Calculations on CrUO4 [Pbcn] with r²SCAN+U yield a Cr–O nearest-neighbor distance of 1.97 Å and a U–O nearest-neighbor distance of 2.12 Å.
Calculations on Ca3YAu4 [Im-3m] with r2SCAN yield a Ca–Au nearest-neighbor distance of 3.11 Å and an Y–Au nearest-neighbor distance of 3.11 Å.
Calculations on La2Ni6B [R-3m] with r2SCAN yield a Ni–B nearest-neighbor distance of 2.11 Å and a La–Ni nearest-neighbor distance of 2.75 Å.
With r2SCAN, we obtain for GdRhAsO [P4/nmm] a Gd–O nearest-neighbor distance of 2.29 Å and a Rh–As nearest-neighbor distance of 2.43 Å.
Calculations on La2Te [I4/mmm] with r²SCAN+rVV10 yield a first-neighbor distance r(La–La) of 3.24 Å and a La–Te nearest-neighbor distance of 3.32 Å.
With r2SCAN, we obtain for Nb3Fe8In [P3m1] a first-neighbor distance r(Fe–Fe) of 2.42 Å, a Nb–Fe nearest-neighbor distance of 2.80 Å and a Fe–In nearest-neighbor distance of 2.87 Å.
With r2SCAN, we obtain for Sr2TiS8O28 [P21/c] a S–O nearest-neighbor distance of 1.42 Å, a Ti–O nearest-neighbor distance of 1.93 Å and a Sr–O nearest-neighbor distance of 2.54 Å.
With r²SCAN+rVV10, we obtain for TbSeI [Pmmn] a Tb–Se nearest-neighbor distance of 2.84 Å and a Tb–I nearest-neighbor distance of 3.04 Å.
Calculations on SnNbSe2 [P-6m2] with r2SCAN yield a Nb–Se nearest-neighbor distance of 2.59 Å and a Sn–Se nearest-neighbor distance of 2.94 Å.
With r2SCAN, we obtain for Ti6OS2 [C2/m] a Ti–O nearest-neighbor distance of 2.07 Å and a Ti–S nearest-neighbor distance of 2.45 Å.
With r²SCAN+rVV10, we obtain for NaCaCl3 [R-3] a Ca–Cl nearest-neighbor distance of 2.70 Å and a Na–Cl nearest-neighbor distance of 2.74 Å.
With r²SCAN+rVV10, we obtain for BiMgInBr6 [P-31c] a Mg–Br nearest-neighbor distance of 2.68 Å, a Bi–Br nearest-neighbor distance of 2.87 Å and an In–Br nearest-neighbor distance of 3.23 Å.